r2SCAN+D3(BJ) gives hexagonal Al2TeSe [P6_3mc] a computed band gap of 1.25 eV.

HSE06 gives rhombohedral Ti2ScN [R3m] a density of states within about 0.2 eV of the Fermi level of 0.554 states/eV per atom and a mean Fermi velocity of 3.132 10⁵ m/s.

r2SCAN+D3(BJ) predicts that trigonal Ga6Te2Se3S [P3m1] has a volume of 25.8 Å³ per atom.

LDA gives cubic SrCu [Pm-3m] a density of states within about 0.2 eV of the Fermi level of 0.824 states/eV per atom and a mean Fermi velocity of 5.671 10⁵ m/s.

LAK gives NbSe2 [Fmm2] a computed band gap of 0.00 eV. In the lab, NbSe2 (trigonal prismatic polymorph) shows a band gap of 0 eV (a metal, no gap).

PET-MAD-S 1.6+D3(BJ) (machine-learned potential) gives C2Cl4N3P [Cmcm] (-0.5% biaxial strain in the (001) plane) a volume of 19.1 Å³ per atom.

PBEsol gives orthorhombic In3Al2P3Sb2 [Imm2] an energy of formation of -0.18 eV per atom.

PBEsol predicts that RuCo2Ir2ZnGa2 [P4mm] has an energy of formation of -0.10 eV per atom.

MACE-MPA-0 (machine-learned potential) gives tetragonal RuCuAl4 [P4/mmm] (+0.75% isotropic strain within the (001) plane) a volume of 16.7 Å³ per atom.

r2SCAN gives cubic Cs6TaNbSe8 [P-43m] an onset of strong absorption (10 per μm) of 2.736 eV, a reflectance at 589 nm of 16.32 %, a refractive index at 589 nm of 2.356, an extinction coefficient at 589 nm of 0.000, a refractive index at 193 nm of 2.082 and an extinction coefficient at 193 nm of 1.224.

SCAN+rVV10 gives monoclinic C12H9NOS2 [P2_1/c] (P = 1 GPa) a mean electron mass of 3.97 electron masses.

HSE06+D3 predicts that rhombohedral SiNH6F [R3m] has a volume of 10.2 Å³ per atom.

GAM gives orthorhombic Au4Pt3 [Imm2] a density of states within about 0.2 eV of the Fermi level of 0.690 states/eV per atom.

HSE06 gives Co2NiSn [P4/mmm] (remark: doubtful: it relaxed to a cell whose proportions differ from the given one's by over 8%) a density of states within about 0.2 eV of the Fermi level of 0.288 states/eV per atom, a spin polarisation near the Fermi level of 8.45 %, a shear modulus (Hill average) of 37.64 GPa, a Young's modulus (Hill average) of 103.5 GPa, an elastic constant C11 of 177.9 GPa and an elastic constant C12 of 168.6 GPa.

r2SCAN+D3(BJ) gives trigonal ZrAs2O6F2 [P-3m1] a volume of 14.6 Å³ per atom.

PBEsol gives tetragonal SbSO [I4/mmm] a volume of 17.1 Å³ per atom.

r2SCAN+D3(BJ) gives CBr4 [Fdd2] a computed smallest direct gap of 3.005 eV.

HSE06 gives tetragonal Rh2CoAs [I4/mmm] (constrained to the Rh2CoSb lattice) a density of states within about 0.2 eV of the Fermi level of 0.271 states/eV per atom, a spin polarisation near the Fermi level of 3.97 % and a largest spin moment on one atom of 2.412 μB.

r2SCAN gives hexagonal Y3Rh2PtIn3 [P-62m] a volume of 21.4 Å³ per atom.

r2SCAN gives trigonal Sr3NbFe2Se9 [P-3m1] (remark: doubtful) an energy of formation of -1.01 eV per atom.

PBEsol predicts that tetragonal K2GaH5 [P4/mmm] has a mean electron mass of 0.40 electron masses.

optB88-vdW predicts that TiMo2Al2 [P4/mbm] has a density of states within about 0.2 eV of the Fermi level of 0.388 states/eV per atom.

vdW-DF2 predicts that Bi2GeN [P63/mmc] has a density of states within about 0.2 eV of the Fermi level of 0.405 states/eV per atom.

SevenNet-l3i5 (machine-learned potential) gives tetragonal NdIrAs [I4_1md] (remark: without LO-TO splitting) a top optical phonon of 205 cm⁻¹.

PBEsol+D3(BJ) gives NaCdI3 [R-3] (-1% biaxial strain in the (0001) plane) a mean electron mass of 0.26 electron masses.

r2SCAN+rVV10 gives trigonal CsInBiH [P3m1] (remark: doubtful: the gap is so narrow that the bands may be inverted) a hole mass (harmonic mean over directions) of 0.060 m_e.

WC predicts that γ′-U2Mo has a computed band gap of 0.00 eV.

r2SCAN+rVV10 gives orthorhombic NbNi2CoAl2 [Pmma] an energy of formation of -0.41 eV per atom.

vdW-DF2 predicts that rhombohedral Hf2V3Rh [R-3m] (-0.5% isotropic strain within the (0001) plane) has a density of states within about 0.2 eV of the Fermi level of 0.780 states/eV per atom.

PET-OMAD-S (machine-learned potential) predicts that B8 beryllium telluride (P = 5 GPa) has a volume of 17.5 Å³ per atom.

mBEEF gives Ir2PtAl3 [P4/mmm] an energy of formation of -1.10 eV per atom.

r2SCAN predicts that monoclinic Zr5CrN6 [C2/m] (remark: not the ground state) has a density of states within about 0.4 eV of the Fermi level of 0.320 states/eV per atom, a spin polarisation near the Fermi level of 8.13 % and a largest spin moment on one atom of 2.476 μB.